## amorphous HfO2 with 6.7 OH per nm², reaction O-H* + SiMe2(C2H4CF3)(NMe2) → O-SiMe2(C2H4CF3)* + HNMe2 (SiMe2(C2H4CF3)(NMe2) = (dimethylamino)dimethyl(3,3,3-trifluoropropyl)silane), 1.19 nm² cell
HSE06-D3(BJ)//r²SCAN+rVV10 results
remark: r2SCAN+rVV10 missed its lab check on barriers; a higher saddle may lie on the way; one patch of a glass that a learned potential made
ΔE‡ (from the adsorbed state): 0.96 eV
transition-state energy referenced to the reactants at infinite separation: -0.47 eV